a Ge dangling bond (backed by two Ge and one Si) near the interface of SiO2 on relaxed Si0.25Ge0.75(001), 0.5 Å into the Si0.25Ge0.75 from interface 2, total charge +1, reaction: Ge-H + H in a bond of the channel → bare Ge + H2 by HSE (remark: one path at one site in one model; this method missed its lab check) → energy of the reaction's starting state measured from an isolated uncharged dangling bond, H₂ in vacuum and a hole at the Si₀.₂₅Ge₀.₇₅ valence-band top -0.20 eV, transition state energy (ETS) with respect to the isolated neutral DB, gaseous H₂ and a hole at the Si₀.₂₅Ge₀.₇₅ valence band edge 1.22 eV, FS energy vs. bare neutral DB, H₂(g) and a hole at the Si₀.₂₅Ge₀.₇₅ VB edge 0.49 eV